DFT results

Heusler ScCu2Ga (Fm-3m), W substituting for Sc, 1 in 8
functional: DFT (PBEsol)
near-Fermi-level density of states (DOS, window half-width ≈ 0.4 eV): 0.311 states/eV per atom

cobalt aluminum oxide (CoAlO4) (Cmmm, orthorhombic)
functional: r2SCAN+rVV10
mean atomic volume: 8.8 Å3/atom

MgRh2NiN (P4/mmm), neutral Mg vacancy, 30-atom cell, from the pure elements
functional: DFT (PBEsol)
defect formation enthalpy ΔH_f: 2.66 eV

calcium rhodium palladium germanide (Ca2RhPd3Ge4) (P-4m2, tetragonal), neutral missing Pd atom (4-fold site), periodic cell with 40 atoms
functional: MS2
near-Fermi-level density of states (DOS, window half-width ≈ 0.4 eV): 0.446 states/eV per atom

Mg5Zn3O8 (P2/m), neutral Mg vacancy (site 2 of 3), 32-atom cell
functional: DFT (PBEsol)
remark: doubtful: the moment doesn't fit the electron count, so bands are partly filled on this k-mesh
total spin magnetic moment of the cell: 1.881 Bohr magnetons
max. atomic spin moment m_s: 0.203 Bohr magnetons

BaNi2P2O8 (R-3, rhombohedral)
functional: PBEsol+DMFT
maximum dynamically screened moment of a d shell in the paramagnetic state: 1.878 Bohr magnetons
largest instantaneous d-shell moment m_inst: 1.910 Bohr magnetons

Ga5Al3Se4S4 (P3m1, trigonal), P replacing S (site 1 of 4), site fraction 1/12
functional: HSE06+D3(BJ)
calculated largest gap near E_F: 0.789 eV
calculated energy separation between the highest filled and lowest empty states: 0.098 eV
max. atomic spin moment m_s: 0.235 Bohr magnetons

calcium platinum germanide (CaPtGe) (Imm2, orthorhombic)
functional: DFT (PBEsol)
Θ_D (elastic): 273.7 K